{"compound": "a-InGaO (In:Ga = 1:1)", "system": "In atom (bonded to 5 O; 2.60 Å from the defect) at interstitial H (charge -1; as a hydroxyl; nearest metals Ga at 2.6 Å, In at 2.6 Å, In at 2.6 Å, In at 2.7 Å and In at 3.2 Å)", "method": "LAK on r2SCAN geometries", "remark": "such values missed their lab check, which had only other elements; a learned potential made the glass; it may ionize in a larger cell; metals trap two of the electrons, and in HSE06 such forms are almost never as stable as charge +1", "quadrupole coupling C_Q of ¹¹⁵In [MHz]": -222}
{"compound": "amorphous InGaZnO4 (cooled at 270 K/ps)", "system": "In atom (bonded to 5 O; 3.14 Å from the defect) at an O vacancy (charge +2; the missing O was bonded to 1 In, 1 Ga and 1 Zn; nearest metals In at 2.6 Å, Zn at 2.7 Å, Zn at 2.8 Å, Ga at 2.9 Å and In at 3.1 Å)", "method": "LAK on r2SCAN geometries", "remark": "such values missed their lab check, which had only other elements; a learned potential made the glass; includes a lasting rearrangement of the glass", "quadrupole coupling C_Q of ¹¹⁵In [MHz]": 202}
{"compound": "amorphous In-Ga-Zn-O (In:Ga:Zn = 3:1:1)", "system": "In atom (bonded to 6 O at 2.12 to 2.40 Å), quenched sample no. 4, free of defects", "method": "r2SCAN", "remark": "such values missed their lab check, which had only other elements; a learned potential made the glass", "quadrupole coupling C_Q of ¹¹⁵In [MHz]": 206, "field-gradient asymmetry η": 0.57}
{"compound": "amorphous In-Ga-Zn-O (In:Ga:Zn = 4:2:3)", "system": "In atom (bonded to 5 O; 2.88 Å from the defect) at an O vacancy holding one H (charge -1; as H on metal; the missing O was bonded to 1 In, 1 Ga and 1 Zn; nearest metals Ga at 1.4 Å, In at 1.8 Å, Zn at 2.2 Å, In at 3.2 Å and Zn at 3.3 Å)", "method": "r2SCAN", "remark": "such values missed their lab check, which had only other elements; a learned potential made the glass; it may ionize in a larger cell; metals trap two of the electrons, and in HSE06 such forms are almost never as stable as charge +1", "quadrupole coupling C_Q of ¹¹⁵In [MHz]": -113, "field-gradient asymmetry η": 0.78}